DFT-r2SCAN run on InAlN₂ (Pmc2₁, No. 26) finished: electronic dielectric constant = 5.50, ionic dielectric constant = 4.62, refractive index = 2.35, n_max − n_min = 0.058, reflectance in the transparent region below the gap = 0.162, electronic contribution to the polarizability = 7.31 Å³ per formula unit
r2SCAN and r2SCAN+rVV10 run on 6H-CdI₂ (P3m1, No. 156) finished: electronic dielectric constant = 4.83, ionic dielectric constant = 4.91, refractive index = 2.20, n_max − n_min = 0.178, reflectance in the transparent region below the gap = 0.140, electronic contribution to the polarizability = 14.4 Å³ per formula unit [experimental value: CdI2 (phase not stated): electronic permittivity = 4.6 (in the basal plane, infrared reflectivity), refractive index = 2.7 (at 600 nm), size of the birefringence = 0.2 (single crystal, at 650 nm, approximate, uniaxial negative)]
DFT-HSE06 run on Ca₃GeO₄Cl₂ (Pnma, No. 62) finished: electronic dielectric constant = 2.93, refractive index = 1.71, n_max − n_min = 0.010, reflectance in the transparent region below the gap = 0.069, electronic contribution to the polarizability = 16.1 Å³ per formula unit
r2SCAN+U and HSE06 run on Mg2NiNb2O8 (C2/c) finished: electronic dielectric constant = 4.15, ionic dielectric constant = 10.8, refractive index = 2.04, n_max − n_min = 0.077, reflectance in the transparent region below the gap = 0.117, electronic contribution to the polarizability = 17.4 Å³ per formula unit